DFT results

1. GeSi5C5Sn in R3, B substituting for Si (site 2 of 3), 1 in 10: PET-OMat-S (machine-learned potential) substitution energy 0.96 eV
2. ZnSiAs2 in R3m, Sb substituting for Zn, 1 in 7: revPBE (remark: doubtful: it includes the strain energy of another functional's geometry) substitution energy 1.69 eV